Computed values

compound & case & theory & remark & minimum bond distance r$_{min}$(Hf–O) [Å] & longest Hf–O bond length [Å] & d(Hf–O_ads) [Å] \\
\hline
clean (001)-oriented monoclinic HfO$_{2}$ surface & surface Hf atom (bonded to 5 O, and to O of the adsorbate; 0.7 Å below the adsorbate-free surface's top heavy atom) beside reacted MoO2Cl2 (split into ClMoO2 (on Hf and O) and Cl (on Hf)), adsorption density 0.95 nm⁻² & r2SCAN+rVV10 & the surface is metastable, as it has a lower form; other products may be lower & 1.92 & 2.41 & 2.01 \\